vdW-DF-C09 gives tetragonal InTe (space group I4/mcm) (-2.25% uniaxial strain along [110]) an energy relative to the unstrained structure of 2.166 meV per atom and an axial stress under uniaxial loading (tensile positive) of -0.973 GPa. Stillinger-Weber (force field) predicts that a freestanding sheet of ordered Mo<sub>0.5</sub>W<sub>0.5</sub>Te<sub>2</sub> (under an in-plane biaxial strain of +1.5%) has an energy relative to the unstrained structure of 5.285 meV per atom and an avg. in-plane σ<sub>2D</sub> (tension > 0) of 1.485 N/m. GFN1-xTB (tight binding) predicts that ordered In<sub>0.25</sub>Ga<sub>0.75</sub>P (space group Cm) ((100)-plane biaxial strain: +3.6%, cell clamped out of plane) has an energy relative to the unstrained structure of 29.04 meV per atom and a mean in-plane normal stress in the tension-positive convention of 5.132 GPa. PBE predicts that ordered Sc<sub>0.75</sub>In<sub>0.25</sub>N (space group R-3m) (+0.75% uniaxial deformation along [1-100]) has an energy relative to the unstrained structure of 0.640 meV per atom and an axial stress under uniaxial loading (tensile positive) of 2.458 GPa. MACE-MPA-0+D3(BJ) (machine-learned potential) gives SnGe2SiO8 (space group Cmm2) (-2% biaxial strain in the (001) plane) an energy relative to the unstrained structure of 10.04 meV per atom and a mean in-plane normal stress in the tension-positive convention of -8.563 GPa. MACE-MPA-0 (machine-learned potential) predicts that Ca<sub>3</sub>Ag<sub>3</sub>PAs<sub>2</sub> (space group P-6) ((0001) plane strained biaxially by -1.2%) has an energy relative to the unstrained structure of 2.320 meV per atom and a mean in-plane normal stress in the tension-positive convention of -1.460 GPa. PET-MAD-S 1.6 (machine-learned potential) gives Sc<sub>4</sub>In<sub>3</sub>YN<sub>8</sub> (space group Pm) ((001) plane strained biaxially by -0.8%) an energy relative to the unstrained structure of 2.116 meV per atom and a mean in-plane normal stress in the tension-positive convention of -3.527 GPa. GFN1-xTB (tight binding) predicts that In4PAs3 (space group Cmm2) (+3.6% biaxial strain in the (100) plane, other dimensions held) has an energy relative to the unstrained structure of 25.82 meV per atom and a mean in-plane normal stress in the tension-positive convention of 3.842 GPa.